Calculated properties

## single silver adatom on suspended monolayer MoS2 (1H polytype) without defects, where it lands
r²SCAN+rVV10 results
remark: this method missed its lab check
vertical distance from the sheet midplane: 3.57 Å